Simulation summary

r²SCAN predicts that Zr4W3Mo3Si2 [P-6m2] has a bulk elastic modulus of 195 GPa.

r²SCAN+rVV10 predicts that the manganese vanadium sulfide Mn$_{3}$VS$_{4}$ [R-3m] has a bulk elastic modulus of 89 GPa.

r²SCAN predicts that the magnesium tin vanadium oxide Mg$_{5}$SnV$_{12}$O$_{36}$ [C2/m] has a bulk elastic modulus of 69 GPa.

r²SCAN gives SrB$_{3}$C$_{3}$ clathrate a bulk elastic modulus of 231 GPa.